| crystal | case | functional | remark | bulk in-plane stress parallel to the 7.29 Å cell axis at the film's strain (negative if compressive) [GPa] | yy component of the bulk stress tensor at equal strain (x along the 7.29 Å cell vector, z along the film normal, positive for tension) [GPa] | magnitude of the in-plane shearing stress parallel to the cell's 7.29 Å side in a bulk crystal under identical strain [GPa] | surface stress σ_s parallel to the 7.29 Å side of the cell (+ tensile, − compressive) [N/m] | surface stress perpendicular to the 7.29 Å cell edge (tensile positive) [N/m] | magnitude of the surface shear stress along the 7.29 Å cell edge [N/m] |
|---|---|---|---|---|---|---|---|---|---|
| nonpolar o-phase (Pbcn) Hf0.5Zr0.5O2 (111) film with 5 layers of metal ions and vacuum on both sides | indexing basis (a, b, c) = (4.9, 5.7, 5.2) Å, interleaved Hf and Zr planes, ε_∥ = +1.5% (biaxial), both faces bare | r2SCAN+rVV10 | not checked against measurements | 5.10 | 3.96 | 0.68 | 1.15 | 1.11 | 0.54 |